Computed values

crystal  space group  case  functional  remark  formation energy [eV per atom]
ZrWC  P3m1  -  DFT-PBE  doubtful: it includes the strain energy of another functional's geometry  -0.39
Fe<sub>2</sub>Pt<sub>3</sub>PdNi<sub>2</sub>  Pmm2  -  DFT-PBEsol  doubtful: it includes the strain energy of another functional's geometry  -0.14
YSc<sub>2</sub>N<sub>3</sub>  P-3m1  -  DFT (LDA)  -  -2.19
Ti<sub>2</sub>TaNbSi<sub>2</sub>Ge<sub>2</sub>  Pmm2  superlattice period 1 + 1  DFT-r2SCAN  doubtful: it includes the strain energy of another functional's geometry  -0.33